Calculated properties

4H-SiC (P6$_{3}$mc), vacant Si site next to a H interstitial defect, 4H polytype, charge 0, spin 3/2, on the hexagonal site of Si, about C3v symmetry, nucleus: C with 1 H at 1.11 Å and 3 Si at 1.87 Å, 3.34 Å from the atom with the most spin by hybrid DFT (HSE06) (remark: a state with opposed spins is lower; not HSE06's ground state) => principal ¹³C hyperfine value (smallest in size) 5.34 MHz, principal ¹³C hyperfine value (middle in size) 5.34 MHz, principal ¹³C hyperfine value (largest in size) 10.3 MHz, core-polarization part of the isotropic ¹³C hyperfine coupling -1.96 MHz